{"compound": "TiNb2Mo6 intermetallic", "space_group": "No. 2", "system": "(0 1 0) slab, slab thickness = 13.3 Å", "method": "DFT-LDA", "remark": "doubtful: it includes the strain energy of another functional's geometry", "specific surface energy [J m-2]": 3.10}
{"compound": "Y2SSeH2", "space_group": "No. 164", "system": "(11-20) slab, slab thickness = 7.5 Å", "method": "SG4", "remark": "doubtful: it includes the strain energy of another functional's geometry", "specific surface energy [J m-2]": 1.12}
{"compound": "Zr2Ta2Rh intermetallic", "space_group": "No. 139", "system": "(1 1 0) slab, slab thickness = 9.4 Å", "method": "DFT (PBEsol)", "specific surface energy [J m-2]": 2.15}
{"compound": "Cu2ZnSnSeTe3", "space_group": "No. 8", "system": "(0 1 0) slab, slab thickness = 8.5 Å", "method": "HSE06 hybrid DFT", "remark": "doubtful: it includes the strain energy of another functional's geometry", "specific surface energy [J m-2]": 0.45}
{"compound": "GdRu2B2 (gadolinium ruthenium boride)", "space_group": "No. 70", "system": "(0 1 0) slab, slab thickness = 4.4 Å", "method": "HSE06 hybrid DFT", "remark": "doubtful: it includes the strain energy of another functional's geometry", "specific surface energy [J m-2]": 2.06}
{"compound": "LaScPd2 intermetallic", "space_group": "No. 123", "system": "(1 1 0) slab, slab thickness = 9.5 Å", "method": "DFT-LDA", "remark": "doubtful: it includes the strain energy of another functional's geometry", "specific surface energy [J m-2]": 1.09}
{"compound": "γ-ZrH", "space_group": "P42/mmc", "system": "(101) surface, 8.1 Å film", "method": "DFT (PBEsol)", "specific surface energy [J m-2]": 1.69}
{"compound": "EuHg intermetallic", "space_group": "No. 221", "system": "(1 1 0) slab, slab thickness = 10.7 Å", "method": "HSE06 hybrid DFT", "remark": "doubtful: it includes the strain energy of another functional's geometry", "specific surface energy [J m-2]": 0.55}
{"compound": "LaRuGe", "space_group": "P4/nmm", "system": "(100) surface, 4.3 Å film", "method": "PET-OMat-S (machine-learned potential)", "specific surface energy [J m-2]": 1.06}
{"compound": "InAlTe3 (indium aluminum telluride)", "space_group": "No. 9", "system": "(0 1 0) slab, slab thickness = 12.9 Å", "method": "r2SCAN meta-GGA", "specific surface energy [J m-2]": 0.33}
{"compound": "Ge9C", "space_group": "No. 160", "system": "(11-20) slab, slab thickness = 7.8 Å", "method": "DFT-LDA", "remark": "doubtful: it includes the strain energy of another functional's geometry", "specific surface energy [J m-2]": 1.04}
{"compound": "CdZn2Se3 (cadmium zinc selenide)", "space_group": "No. 157", "system": "(10-10) slab, slab thickness = 18.4 Å", "method": "HSE06 hybrid DFT", "specific surface energy [J m-2]": 0.28}
{"compound": "Zr4InSiC2", "space_group": "No. 187", "system": "(11-20) slab, slab thickness = 5.0 Å", "method": "PET-OMat-S (machine-learned potential)", "specific surface energy [J m-2]": 1.81}
{"compound": "AgAl intermetallic", "space_group": "No. 227", "system": "(0 0 1) slab, slab thickness = 8.0 Å", "method": "HISS", "remark": "doubtful: it includes the strain energy of another functional's geometry", "specific surface energy [J m-2]": 1.06}
{"compound": "Mg2TaN3", "space_group": "Cmc21", "system": "(100) surface, 5.1 Å film", "method": "r2SCAN meta-GGA", "specific surface energy [J m-2]": 1.36}
{"compound": "YCu4Zn2 intermetallic", "space_group": "No. 139", "system": "(1 0 0) slab, slab thickness = 9.5 Å", "method": "HISS", "remark": "doubtful: it includes the strain energy of another functional's geometry", "specific surface energy [J m-2]": 1.39}
{"compound": "RuCo2Ni2 intermetallic", "space_group": "No. 12", "system": "(1 0 0) slab, slab thickness = 10.8 Å", "method": "AM05", "remark": "doubtful: it includes the strain energy of another functional's geometry", "specific surface energy [J m-2]": 2.98}
{"compound": "MnFe4Al3 intermetallic", "space_group": "No. 123", "system": "(1 1 0) slab, slab thickness = 4.0 Å", "method": "DFT (PBEsol)", "specific surface energy [J m-2]": 2.31}
{"compound": "HfSbTe", "space_group": "No. 71", "system": "(1 0 0) slab, slab thickness = 3.8 Å", "method": "SevenNet-0 (machine-learned potential)", "specific surface energy [J m-2]": 0.75}
{"compound": "SrScAs (strontium scandium arsenide)", "space_group": "No. 129", "system": "(1 0 0) slab, slab thickness = 10.6 Å", "method": "r2SCAN meta-GGA", "specific surface energy [J m-2]": 0.84}
{"compound": "RbAu2PSe4", "space_group": "No. 23", "system": "(0 0 1) slab, slab thickness = 13.1 Å", "method": "PBEsol+D3(BJ)", "remark": "doubtful: it includes the strain energy of another functional's geometry", "specific surface energy [J m-2]": 0.42}
{"compound": "CaVB4 (calcium vanadium boride)", "space_group": "No. 191", "system": "(11-20) slab, slab thickness = 4.5 Å", "method": "DFT (PBEsol)", "specific surface energy [J m-2]": 2.64}
{"compound": "Hf2TiGa2", "space_group": "P4/mbm", "system": "(100) surface, 10.4 Å film", "method": "r2SCAN meta-GGA", "specific surface energy [J m-2]": 2.29}
{"compound": "CaAu3Sn3 intermetallic", "space_group": "No. 11", "system": "(0 1 0) slab, slab thickness = 7.0 Å", "method": "r2SCAN meta-GGA", "specific surface energy [J m-2]": 0.55}
{"compound": "RhCo2Ni2Al5", "space_group": "P4/mmm", "system": "(110) surface, 8.1 Å film", "method": "r2SCAN meta-GGA", "specific surface energy [J m-2]": 2.01}
{"compound": "ScPdGa intermetallic", "space_group": "No. 62", "system": "(0 0 1) slab, slab thickness = 7.5 Å", "method": "DFT-LDA", "remark": "doubtful: it includes the strain energy of another functional's geometry", "specific surface energy [J m-2]": 2.09}
{"compound": "CaIn2Ga2 intermetallic", "space_group": "No. 139", "system": "(1 0 0) slab, slab thickness = 9.1 Å", "method": "HSE06 hybrid DFT", "remark": "doubtful: it includes the strain energy of another functional's geometry", "specific surface energy [J m-2]": 0.53}
{"compound": "ScRhAs", "space_group": "P-62m", "system": "(10-10) surface, 17.0 Å film", "method": "HSE06 hybrid DFT", "remark": "doubtful: it includes the strain energy of another functional's geometry", "specific surface energy [J m-2]": 1.67}
{"compound": "Co2NiB (cobalt nickel boride)", "space_group": "No. 82", "system": "(1 1 0) slab, slab thickness = 11.8 Å", "method": "HSE06 hybrid DFT", "remark": "doubtful: it includes the strain energy of another functional's geometry", "specific surface energy [J m-2]": 1.88}
{"compound": "Ga5P4Sb", "space_group": "No. 82", "system": "(1 0 0) slab, slab thickness = 13.2 Å", "method": "r2SCAN meta-GGA", "specific surface energy [J m-2]": 1.13}
{"compound": "Cu2HgGeS2Se2", "space_group": "Fmm2", "system": "(110) surface, 14.0 Å film", "method": "r2SCAN meta-GGA", "specific surface energy [J m-2]": 0.60}
{"compound": "Pb5Se3Te2", "space_group": "Immm", "system": "(010) surface, 12.5 Å film", "method": "DFT (PBEsol)", "specific surface energy [J m-2]": 0.19}